Simulation summary

## Zr2Zn3 in #127
r2SCAN meta-GGA results
average volume per atom: 17.8 Å³ per atom